Task: estimate the TM result for a neutral Sb-site vacancy (site 3 of 5) in Ga₄In₃As₂Sb₅ (P1, No. 1) (28-atom cell, from the pure elements) (remark: doubtful: it includes the strain energy of another functional's geometry).
Answer: E_f 2.73 eV

Task: estimate the r²SCAN result for a neutral Al-site vacancy (site 3 of 4) in Al₄GaScN₆ (P3m1, No. 156) (36-atom cell, from the pure elements).
Answer: E_f 9.45 eV

Task: estimate the PBEsol result for a neutral Mn vacancy in BaMnCO3F2 (P63/m) (48-atom cell, from the pure elements).
Answer: E_f 0.87 eV

Q: What does PET-MAD-S 1.6 (machine-learned potential) give for a neutral He interstitial defect in GaCuPd₄As (P4/mmm, No. 123) (28-atom cell, from the pure elements)?
A: The E_f is 1.42 eV.

Q: What does MS-B86bl give for neutral Ir on the Zn site in GaZnIr₂ (Fm-3m, No. 225) (32-atom cell, from the pure elements) (remark: doubtful: it includes the strain energy of another functional's geometry)?
A: The E_f is 1.75 eV.

Task: estimate the vdW-DF-C09 result for a neutral Al-site vacancy (9-fold site) in Al₃Cu₃Ir₂ (P3m1, No. 156) (32-atom cell, from the pure elements) (remark: doubtful: it includes the strain energy of another functional's geometry).
Answer: E_f 2.30 eV

Task: estimate the r²SCAN result for a neutral V-on-Te antisite (site 1 of 4) in WMo2VTe8 (P-6m2) (36-atom cell, from the pure elements) (remark: doubtful: it includes the strain energy of another functional's geometry).
Answer: E_f 2.58 eV

Task: estimate the PBEsol result for a neutral O-site vacancy (next to 4 Zn) in SnZn₃CdO₆ (R3m, No. 160) (33-atom cell, from the pure elements).
Answer: E_f 2.43 eV